Simulation summary

Compound	Symmetry	System	Method	Remark	Result	measured
ZrSb	-	slab model of the (001) surface, about 8 Å thick, with arsenic in place of the outermost antimony	PBEsol	-	E_vac − EF 3.8 eV	-
Al2Ga2GeO8	C2/m, No. 12	point defect v_O⁰ (next to 2 Al and 1 Ge), periodic cell with 39 atoms	PBEsol	-	calculated widest gap in the density of states around EF 2.215 eV; calculated energy separation between the highest filled and lowest empty states 2.215 eV	-
TiHfSi6O16	C2, No. 5	-	r²SCAN	doubtful: it includes the strain energy of another functional's geometry	heat of formation -3.1 eV atom⁻¹	-
corundum-type In2O3	R-3c	(0001) surface, 4.9 Å film	HSE06@PBE	-	calculated Eg (direct) 2.602 eV	bulk In2O3 (Ia-3): band gap 2.6 eV
H2MnO2	C2/m	Cu substituting for Mn, 1 in 6	HSE06	doubtful	calculated widest gap in the density of states around EF 1.396 eV	-
Al2GaIn2P5	Cm, No. 8	(010) surface plane, 6.0 Å slab	WC	-	ionisation energy 5.4 eV	-
MgHg2S2Se	I-4m2, No. 119	(100) surface plane, 6.3 Å slab	PBEsol	-	surface energy per unit area 0.4 J/m2	-
Si6GeC3Sn2	Cm	-	PBE	doubtful	average DOS within approximately ±0.4 eV of the Fermi level 0.108 states/eV per atom	-
Sn2Ge3Si3	Pm, No. 6	point defect Ge_Si⁰ (next to 1 Ge and 3 Sn), 32-atom supercell, elemental reference states	WC	doubtful: it includes the strain energy of another functional's geometry	formation energy -0.1 eV	-
WMoO6	Pmn21	sheet, 2 layers	r2SCAN+rVV10	-	E_vac − E_CBM 7.7 eV	-
SnCuO2	P4mm, No. 99	two-dimensional crystal, 4L	PBE+D3	doubtful	average DOS within approximately ±0.2 eV of the Fermi level 0.397 states/eV per atom	-
Si7C	P-43m	Ge substituting for Si (next to 1 C), 1 in 28	PBEsol	-	average DOS within approximately ±0.4 eV of the Fermi level 0.102 states/eV per atom	-
RuRh3Al4	Im-3m	-	PBEsol	-	average DOS within approximately ±0.4 eV of the Fermi level 0.191 states/eV per atom; G_VRH 122.6 GPa; isotropic Young's modulus in the Voigt–Reuss–Hill (VRH) scheme 309.4 GPa; highest phonon frequency at q = 0 for the cell used in the calculation 354.0 cm^-1; excess enthalpy over a mechanical mixture of Pm-3m RhAl and Pm-3m RuAl -50.73 meV/atom; ν_VRH 0.261	-
wurtzite GaAs	-	point defect Bi_As, biaxial ε∥ = -1.2% on (0001), doping level 1/36	r²SCAN	-	calculated widest gap in the density of states around EF 0.606 eV; calculated energy separation between the highest filled and lowest empty states 0.606 eV	undoped GaAs (cubic, F-43m): band gap 1.42 eV (direct)
rutile SnO2	P42/mnm, No. 136	(110) surface plane, 10.1 Å slab	HSE06@PBE	-	calculated electronic band gap 2.2 eV	bulk SnO2 (rutile, P42/mnm): band gap 3.7 eV
As2Se3	-	neutral Se-on-As antisite (6-fold site) in a sheet, 30-atom cell	PBE	-	out-of-plane distance between the outermost atoms 5.744 Å; average outward relaxation of the first-neighbor shell around the defect 0.018 Å; maximum atomic displacement in the host lattice 0.095 Å	-
Al3InZn2O8	Cm, No. 8	point defect Au_Zn (site 2 of 2), 1 of 4 replaced	PBE+D3(BJ)	-	net spin magnetic moment per cell 1 μB; highest spin moment of any atom 0.391 μB	-
Sn4PbSe5	I4/mmm, No. 139	(110) surface plane, 12.0 Å slab	rVV10	-	E_vac − E_CBM 3.7 eV	-
AlGaAs2	Cm, No. 8	(010) surface plane, 8.0 Å slab	HSE06@PBE	-	calculated Eg (direct) 2.419 eV	-
MgCd2SeTe2	P3m1, No. 156	-	PBEsol	-	mh* (harmonic average over directions) 0.237 m0	-
SnSi3CGe3	Cm, No. 8	-	PET-OMAD-S (machine-learned potential)	-	heat of formation 0.2 eV atom⁻¹	-
In2AlGaP4	Cm	-	SevenNet-l3i5 (machine-learned potential)	-	heat of formation -0.4 eV atom⁻¹	-
Hf3CN2	Immm	(001) surface, 19.3 Å film	LDA	-	average DOS within approximately ±0.2 eV of the Fermi level 0.294 states/eV per atom	-
Ga2AlLi3S3Se3	Cm, No. 8	-	r²SCAN	-	calculated Eg (direct) 1.521 eV	-